Calculated properties

## (10-14) NiCl2 with one additional NiCl2 unit, reaction Ni(NMe2)* + Cl* + HNMe2(g) → Ni(NMe2)2* + HCl(g) at the added Ni atom (originally bonded to 4 Cl), surface unit cell of 1.44 nm²
r²SCAN+rVV10 results
remark: not checked against measurements
ΔE of ligand uptake: 0.57 eV

## gaseous InCl3(CO), name: carbonyltrichloroindium
CCSD(T)//ωB97X-D3(BJ) results
remark: not checked against measurements
adiabatic electron affinity (AEA) with the anion as a loose complex of fragments: 2.11 eV
anion vertical detachment energy (anion consists of loosely bound fragments): 3.47 eV

## gaseous IrCp(py), name: (cyclopentadienyl)(pyridine)iridium
binary-encounter-Bethe (BEB) theory on G0W0 levels//ωB97X-D3(BJ) results
remark: not checked against measurements
total EI cross section (8 eV): 0.124 Å²
total EI cross section (10 eV): 1.46 Å²
total EI cross section (12 eV): 3.71 Å²
total EI cross section (15 eV): 7.64 Å²
total EI cross section (20 eV): 14.7 Å²
total EI cross section (30 eV): 24.7 Å²

## adsorption of Si2Cl6 on bare hexagonal La2O3(0001), coverage 0.83 per nm², reacted: split into Si2Cl4 (on La and O) and 2 × Cl (on La), 2 Si-Cl bonds opened
r²SCAN+rVV10 results
remark: not checked against measurements; other products may be lower
adsorption energy of the reacted state relative to the gas-phase molecule (negative if exothermic): -4.63 eV

## the gas-phase protolysis RhCl(CO)2 + HBr → RhBr(CO)2 + HCl
ωB97X-D3(BJ) results
interatomic distance R(Rh-Br) of the newly created bond in the first product: 2.37 Å
MBO of the newly formed Rh–Br bond in product 1: 0.84
Hirshfeld atomic charge of rhodium in product 1: 0.24 e
interatomic distance R(H-Cl) of the newly created bond in the second product: 1.28 Å
Mayer bond order of the new H-Cl bond in the second product: 0.99

## aqueous [VO2F3]²⁻/[VOF3(OH)]²⁻ redox pair with addition of one H⁺
ωB97M-V/SMD//B3LYP-D4 with no outer waters results
remark: this method missed its lab check; the method's mean absolute error on like measurements is 0.49 V
standard reduction potential vs. SHE: 0.93 V

## reaction NiCp(NO)* → Ni(Cp)* + NO* on Al/Ni-terminated NiAl(110) precovered with 3.0 (Cp) per nm², 1.64 nm² surface supercell
harmonic transition-state theory on rev-vdW-DF2 results
remark: this method missed its lab check on clean surfaces' barriers; may be too fast, as any rise to the separated fragments isn't counted
200 °C forward rate constant, log10(k/s⁻¹): 3.6
300 °C forward rate constant, log10(k/s⁻¹): 5.3
400 °C forward rate constant, log10(k/s⁻¹): 6.4

## a shorted capacitor of polar (Pca21) Hf0.5Zr0.5O2 (001) between Hf(0001) electrodes, 8 cation planes thick, ordered alloy, hcp Hf strained to fit the film, abrupt single-domain model, polarization counted from cubic fluorite
RPBE on r²SCAN+rVV10 geometries results
remark: the same calculation in r2SCAN+rVV10 missed its lab check; the electrode is strained by up to 5.1%; includes any change in the interface's bonding
n-type Schottky barrier for P away from the electrode relative to P toward it: -0.55 eV

## H-terminated Si(111) (one H per surface Si atom), one impact of a neutral 25 eV Ar atom, normal incidence aimed 1.72 Å from H and 1.72 Å from Si, the first 1.5 Å above the top and the second at the top, slab at 0 K
r²SCAN molecular dynamics results
remark: one trajectory, not a mean
final kinetic energy of the remaining atoms after 533 fs: 4.87 eV
ΔE_pot at end of run (533 fs): 11.11 eV
energy lost to the surrounding solid (modeled as damping) by the end of the simulation at 533 fs: 9.15 eV

## the reaction SiCl4* → SiCl3* + Cl* on Ni-terminated δ-Ni2Si(100) (axes b < a < c) precovered with 5.7 Cl per nm², 1.05 nm² cell
rev-vdW-DF2 results
remark: this method missed its lab check on clean surfaces' barriers; any barrier to entering the layer is left out; DFT didn't follow the whole path
energy of the activated complex relative to the reactant in the gas phase: 0.04 eV

## 2H-AlN, Zr_Al-Ca_Al associate, charge -1, spin 1/2, about Cs symmetry, nucleus: Al with 4 N at 1.89 to 1.90 Å, 5.29 Å from the atom with the most spin
DD-PBE0 on HSE06 geometries results
²⁷Al C_Q: 2.06 MHz
spin density integrated over the atom's Voronoi cell: 0.002 electrons

## amorphous-phase Ga2O3, Ga atom (bonded to 5 O; 3.84 Å from the defect) at interstitial H (charge +1; as a hydroxyl; nearest metals Ga at 2.4 Å, Ga at 2.4 Å, Ga at 2.8 Å, Ga at 3.0 Å and Ga at 3.3 Å)
r2SCAN results
remark: such values missed their lab check; a learned potential made the glass
⁷¹Ga C_Q: -26.5 MHz
electric field gradient asymmetry parameter: 0.24